crystal	symmetry	system	functional	result	observed
MoN	#194	carbon substituting for nitrogen, 1 in 16	PW91	density of states within about 0.4 eV of the Fermi level 0.407 states/eV per atom	-
Pd (111)	#225	8.9 Å film	PET-OMat-S (machine-learned potential)	surface energy 1.27 J/m2	Pd (fcc, Fm-3m): mean surface energy 2.1 J/m²
GaFeMnAs (001)	#4	4.7 Å film	PBEsol	work function 4.52 eV	-
TiHf<sub>2</sub>S<sub>6</sub>	#12	-	PBE+D3(BJ)	lattice constant a 12.93 Å; lattice constant b 3.537 Å; lattice constant c 8.355 Å; density 5.368 g/cm³; mean distance to the nearest neighbour 2.476 Å; β of the conventional cell 104.7 °	-
Ga2Al2P3As	R3m	(11-20) surface, 9.8 Å film	PBE	calculated band gap 0.98 eV	-
Ga2AlNAs2	I-4m2	Pb substituting for Ga, 1 in 10	PBEsol	lattice constant a 3.775 Å; lattice constant c 15.92 Å; mean distance from the doped site to its 2 nearest neighbours 2.508 Å; change in volume per atom 2.764 %	-
Ga<sub>3</sub>InSe<sub>4</sub>	#156	-	r2SCAN+D3(BJ)	lattice constant a 3.817 Å; lattice constant c 16.29 Å	-
Ga3Al3PAs5	P3m1	-	LDA	lattice constant a 3.959 Å; lattice constant c 19.35 Å	-
Nb2TaCN2	I4mm	(110) surface, 8.8 Å film	LDA	density of states within about 0.2 eV of the Fermi level 0.410 states/eV per atom	-
Al<sub>2</sub>RuNb (100)	#119	5.9 Å film	PBEsol	work function 4.50 eV	-
NbYO<sub>4</sub> (100)	#4	10.2 Å film	HSE06+D3(BJ)-ATM	calculated smallest direct gap 4.179 eV	bulk NbYO4 (C2/c): band gap 4.1 eV
In<sub>3</sub>AsSb<sub>2</sub> (100)	#119	9.1 Å film	LAK	ionization energy 4.78 eV	-